* Lu-doped tetragonal (P42/nmc) HfO2 with Lu on 6.25% of cation sites and compensating vacancies on 1.56% of O sites, in-plane lattice fixed to the polar phase's (001) plane at -2% biaxial strain, most stable orientation of this phase, one Hf30Lu2O63 special quasirandom structure: HSE06 on r2SCAN+rVV10 geometries (remark: not checked against measurements) calculated band-gap energy (counting any defect levels) 5.94 eV
* SiO2(101) (α-cristobalite, single SiOH: 4.9 nm⁻²), Ta atom (bonded to 5 O, and to O of the surface) of intact adsorbed Ta(OMe)5, coverage = 0.61/nm2: r2SCAN+rVV10 smallest bonded Ta–O distance 1.88 Å, maximum bond distance r_max(Ta–O) 1.97 Å, Ta(adsorbate)-O(surface) bond distance 2.34 Å, height z (z = 0 at the top heavy atom of the adsorbate-free surface) 2.2 Å
* aqueous cleavage of the Ge-H bond of GeH2(GeH3)-H (a cluster model of germanium) by acid hydrolysis with H3O⁺, extra explicit H2O: 3, etchant: 1 mol/L, pathway: direct, no adduct: r2SCAN-D4/SMD//B3LYP-D4 (remark: this method missed its lab check; the change with temperature is unreliable; ωB97M-V's barriers for Ge and SiGe are far above those from measured etch rates) log10 of the Eyring rate constant per bond (s⁻¹) at 80 °C and 1 M etchant -8.2, log10 of the Eyring rate constant per bond (s⁻¹) at 160 °C and 1 M etchant -5.9
* hexagonal lanthanum oxide, nickel substitutional on lanthanum, overall spin moment 3 μB when the defect charge is 0, 2 μB when it is -1: r²SCAN (remark: the host also self-traps holes; such energies were too low in their lab check) vertical emission energy for radiative hole capture at charge state -1 0.34 eV, vertical excitation energy from the VBM to the defect level, initial charge state 0 2.53 eV
* Rh atom dissolved interstitially in amorphous LaAlO3, defect charge 0, energetically preferred site of each cell, arithmetic mean over cells: r²SCAN (remark: a learned potential made the glass) net Bader charge of Rh -0.03 e, net spin moment 1 μ_B
* formation of RhF5* and F* from RhF6* on the Al/Rh-terminated RhAl(110) slab with C2H5 preadsorbed at a surface density of 4.0 nm⁻², lateral cell area: 1.01 nm²: harmonic transition-state theory on r2SCAN+rVV10//rev-vdW-DF2 (remark: the same calculation in rev-vdW-DF2 missed its lab check on clean surfaces' barriers; the layer rearranges into a higher form than its reference, and a lower one may exist; any barrier to entering the layer is left out; may be too fast, as any rise to the separated fragments isn't counted) log10 of the reactive sticking probability at 300 °C, assuming no blocking by the layer 0.0
* reaction AlH* → Al* + H* on Al/Cu-terminated θ-CuAl2(101): harmonic transition-state theory on r2SCAN+rVV10//rev-vdW-DF2 (remark: the same calculation in rev-vdW-DF2 missed its lab check on barriers) log10 k_fwd (s⁻¹) at 200 °C 9.6, log10 k_fwd (s⁻¹) at 300 °C 10.1, log10 k_fwd (s⁻¹) at 400 °C 10.5, 300 °C reverse rate constant per site at unit coverages, log10(k/s⁻¹) 6.8
* near-interface V_O–H defect in the Al2O3/GaN(0001) stack, interface 1, GaN (0001) (Ga face)/amorphous Al2O3, d = 1.1 Å into the Al2O3: HISS (remark: one site in one model; a metastable level in HSE06; includes a wider rearrangement of the stack; its depth differs with its charge; the same calculation in HSE06 missed its lab check) (0/-1) charge transition level above the VBM of GaN 3.36 eV
* gas-phase proton-transfer reaction SiH2FI + HF → SiH2F2 + HI: r2SCAN-D4//ωB97X-D3(BJ) (remark: the same calculation in ωB97M-V missed its lab check on activation energies) Δ‡H at 298 K (singlet PES, referenced to separated reactants) 70.2 kJ/mol
* Si4O5N2 film on the Si(001) substrate, Si dangling bond (backed by three Si, a centre of the Pb family) with P in place of the Si (charge 0; 0.9 Å into the Si from the interface; nearest its centre are P at 0.0 Å, Si at 2.2 Å and Si at 2.3 Å) in a stack: PBEsol on HSE06 geometries (remark: atoms' shifts narrowly missed their lab check; one small model of the interface) defect-induced initial-state Si 2p core-level shift for one atom 2.2 Å from the defect center 0.39 eV, initial-state Si 2p core-level shift (CLS) in binding energy due to the defect for a single atom at 2.3 Å from its centre (lower in value of 2 inequivalent sites there) 0.31 eV, defect-induced initial-state Si 2p binding-energy shift for one atom 2.3 Å from the defect center (higher-valued of 2 site types at that distance) 0.39 eV, defect-induced initial-state N 1s core-level shift for one atom 3.1 Å from the defect center 0.09 eV, defect-induced initial-state N 1s core-level shift for one atom 3.2 Å from the defect center 0.03 eV, defect-induced initial-state N 1s core-level shift for one atom 3.5 Å from the defect center 0.08 eV
* Si(001)-2×1 with H termination, reaction GeH3(g) + H* → GeH4(g) (abstraction by a radical) at a surface Ge atom next to Ge, lateral cell size 2.36 nm²: HSE06-D3(BJ)//r2SCAN+rVV10 with a CCSD(T) cluster correction (remark: not checked against measurements) reaction energy after byproduct desorption, relative to the separated reactants -0.54 eV, reaction energy from isolated reactants to adsorbed products (before desorption) -0.81 eV, volatile by-product desorption energy 0.27 eV
* polar orthorhombic (Pca21) Hf0.5Zr0.5O2 with Er on 6.25% of the cation sites and compensating vacancies on 1.56% of the O sites, (001) film at +2% biaxial strain, one quasi-random Hf15Zr15Er2O63 cell, lowest unconstrained path found for polarization reversal in 32 formula units: r²SCAN (remark: not checked against measurements; the path passes a structure below both polar states; may be too low; its saddle is one of uniform reversal) barrier height for polarization switching 7.2 meV per formula unit
* SOCl2 adsorbed on H-terminated Si(111), with one H on each top Si atom, coverage 0.87 per nm², reacted: split into SOCl (on Si) and Cl (on Si), 1 S-Cl bond opened: RPBE-D3//r2SCAN+rVV10 (remark: not checked against measurements; other products may be lower) reactive adsorption energy E_ads vs. gas-phase adsorbate (more negative = stronger binding) -0.51 eV
* hafnon (hafnium silicate), yttrium–silicon complex (Y_Hf–Si_Hf), charge -1, Cs symmetry, atom: the defect's Si, with 5 O and 1 Si as neighbours: r²SCAN on-site force constant along the stiffest axis (all other atoms fixed) 25.6 eV/Å², intermediate principal value of the onsite force-constant tensor Φii (all other atoms clamped) 24.4 eV/Å², on-site force constant along the softest direction (all other atoms fixed) 13.9 eV/Å²
* reaction NbH3Cp2* → NbH2Cp2* + H* on Si-terminated NbSi2(10-12) precovered with 4.9 I per nm², lateral cell area: 2.05 nm²: rev-vdW-DF2 (remark: the surface itself rearranges) magnitude of the TS imaginary frequency with the slab atoms held fixed 354 1/cm, net Bader charge of the adsorbate at the transition state -0.56 e, ZPE difference between transition state and initial state -0.04 eV
* 5-cation-layer CeO2(111) slab (fluorite, Fm-3m) in vacuum, lattice relaxed parallel to the surface, original as-cut areas, both faces bare: one-shot HSE06 on r2SCAN+rVV10 orbitals and geometries (remark: not checked against measurements; the k-mesh can miss a band edge) ionisation potential averaged over the two faces 7.33 eV